Computed values

optB88-vdW gives tetragonal Sc₄HfRu (P4/mmm) a formation energy of -0.24 eV per atom.
r2SCAN gives cubic SrCaAl₄O₈ (F4̄3m) a formation energy of -3.08 eV per atom.
PET-OMat-S (machine-learned potential) gives tetragonal Nb₂Mn (I4/mmm) a formation energy of -0.05 eV per atom.
LDA gives Sc3AlGeO8 (Cm) (remark: doubtful: it includes the strain energy of another functional's geometry) a formation energy of -3.31 eV per atom.
SevenNet-l3i5 (machine-learned potential) gives tetragonal Au₃Hg₂In₃Te₈ (P4̄) a formation energy of -0.24 eV per atom.
vdW-DF predicts that monoclinic LiSc₂TaO₆ (P2₁/c) (remark: doubtful: it includes the strain energy of another functional's geometry) has a formation energy of -3.29 eV per atom.
HSE06 predicts that Zr3NbSi4 (Pm) has a formation energy of -0.93 eV per atom.
LDA gives monoclinic Mg₂Cd₂HgSeTe₄ (Cm) (remark: doubtful: it includes the strain energy of another functional's geometry) a formation energy of -0.52 eV per atom.
HSE06 predicts that LiCd2AlS4 (I-42m) has a formation energy of -1.07 eV per atom.
LDA gives trigonal Rh₃PtGa₂ (P3̄m1) (remark: doubtful: it includes the strain energy of another functional's geometry) a formation energy of -0.46 eV per atom.
r2SCAN+SOC predicts that tetragonal CaTiPt₂Ga (I4̄m2) (remark: doubtful: it includes the strain energy of another functional's geometry) has a formation energy of -0.94 eV per atom.
SOGGA predicts that monoclinic MoW₅Ru₂C₂N₂ (C2) has a formation energy of -0.06 eV per atom.